Computed values

Q: What does HSEsol give for the Mg₃PdZn(001) surface [#12] (d_slab = 11.3 Å)?
A: The work function is 3.68 eV.

Q: What does vdW-DF give for the (010) surface of YSc2CuAl3Ge2 [Amm2] (11.8 Å film)?
A: The work function is 3.14 eV.

Task: estimate the DFT-HSE06 result for the Pd₂Au₃CuSn₆(110) surface [#12] (d_slab = 12.3 Å).
Answer: work function 4.40 eV

Task: estimate the DFT-r2SCAN result for a (10-10)-cut slab of Hf₂Co₃Ge (~9 Å thick, indexed on the ordered crystal's axes, outermost Co replaced by Cu).
Answer: work function 4.19 eV

Q: What does DFT-r2SCAN give for the Pd₅Ni₇(100) surface [#12] (d_slab = 17.5 Å)?
A: The work function is 4.71 eV.

Task: estimate the DFT-r2SCAN result for a (110)-cut slab of HfZrAg₂ (approx. thickness 7 Å, Ti instead of the outermost Zr).
Answer: work function 4.01 eV

Task: estimate the DFT-HSE06 result for the Mg₄CuIn(100) surface [#15] (d_slab = 7.6 Å).
Answer: work function 3.52 eV

Q: What does DFT-PBEsol give for the Nb₃Si₂(101) surface [#127] (d_slab = 10.8 Å)?
A: The work function is 3.91 eV.

Task: estimate the r2SCAN+D3(BJ)-ATM+SOC result for the Mg₂Y₃Au₂AgIn(110) surface [#38] (d_slab = 5.8 Å).
Answer: work function 3.29 eV

Q: What does r2SCAN+rVV10 give for the Nb₂MoNi(110) surface [#123] (d_slab = 9.1 Å)?
A: The work function is 4.60 eV.

Q: What does SOGGA give for the Mg₃YCu₃(0001) surface [#176] (d_slab = 4.4 Å)?
A: The work function is 4.00 eV.

Q: What does HISS give for the TaNbW₂(110) surface [#225] (d_slab = 4.5 Å)?
A: The work function is 4.80 eV.

Task: estimate the DFT-PBEsol result for the AuHf(001) surface [#129] (d_slab = 12.5 Å).
Answer: work function 4.11 eV

Q: What does optB88-vdW give for the V₅Ge(010) surface [#65] (d_slab = 18.4 Å)?
A: The work function is 4.97 eV.

Q: What does DFT-PBEsol give for the WMoGe₄(010) surface [#65] (d_slab = 16.4 Å)?
A: The work function is 4.46 eV.

Q: What does DFT-r2SCAN give for the RuAgO₄(010) surface [#2] (d_slab = 4.8 Å)?
A: The work function is 5.58 eV.

Task: estimate the DFT-r2SCAN result for the Sc₂W₂C₃(001) surface [#12] (d_slab = 10.3 Å).
Answer: work function 4.39 eV

Task: estimate the HSEsol result for the Mg₄Cu₅Zn(110) surface [#123] (d_slab = 8.7 Å).
Answer: work function 3.92 eV

Task: estimate the DFT-HSE06 result for the ScZr₂Co(100) surface [#62] (d_slab = 9.2 Å).
Answer: work function 3.46 eV

Task: estimate the vdW-DF-cx result for a (111)-cut slab of Ti₃Ga (approx. thickness 9 Å, Au instead of the outermost Ga).
Answer: work function 3.93 eV

Task: estimate the rev-vdW-DF2 result for the Mg₆RhAg(100) surface [#139] (d_slab = 4.6 Å).
Answer: work function 3.80 eV

Task: estimate the DFT-PBEsol result for the PdAgSn₄(101) surface [#123] (d_slab = 15.1 Å).
Answer: work function 4.23 eV

Task: estimate the HISS result for a (100)-cut slab of Pt₂Al (approximately 11 Å thick).
Answer: work function 4.66 eV

Q: What does HSE06+D3(BJ) give for a 2D sheet of TaMoS₂Se₂ [#26] (2-layer) (remark: doubtful)?
A: The work function is 5.94 eV.

Task: estimate the WC result for the YPdZn(10-10) surface [#189] (d_slab = 18.7 Å).
Answer: work function 2.69 eV

Task: estimate the rVV10 result for a 2D sheet of FeNiSe₄ [#12] (2-layer).
Answer: work function 5.30 eV

Q: What does rev-vdW-DF2 give for the ScMoB₂(010) surface [#38] (d_slab = 4.9 Å)?
A: The work function is 3.72 eV.

Task: estimate the r2SCAN+SOC result for the (110) surface of Bi3Te2Se2 [C2/m] (12.5 Å film).
Answer: work function 4.30 eV

Task: estimate the WC result for the RuRh₃(100) surface [#139] (d_slab = 5.7 Å).
Answer: work function 4.98 eV

Task: estimate the rev-vdW-DF2 result for the Zr₂MoRh(110) surface [#225] (d_slab = 9.2 Å).
Answer: work function 4.39 eV

Q: What does vdW-DF2 give for the YRu₄P₂(001) surface [#136] (d_slab = 3.7 Å)?
A: The work function is 4.13 eV.

Q: What does optB88-vdW give for the HfCu₂(11-20) surface [#191] (d_slab = 8.4 Å)?
A: The work function is 4.60 eV.